Computed values

spinel N₄Sn₃ (Fd3̄m) by Boltzmann equation in r²SCAN => off-diagonal fraction κ_OD/κ_L at 300 K (BTE, r2SCAN) 1.61 %, lattice thermal conductivity anisotropy ratio κ_max/κ_min at 300 K (BTE, r2SCAN) 1.00, smallest principal value of the lattice thermal conductivity tensor at 300 K from the Boltzmann transport equation with r²SCAN 43.28 W m-1 K-1, average relative linewidth ⟨Γ/ω⟩ at 300 K from the r2SCAN phonon Boltzmann equation 0.69 %, average lattice thermal conductivity at 300 K (r2SCAN) 43.3 W m-1 K-1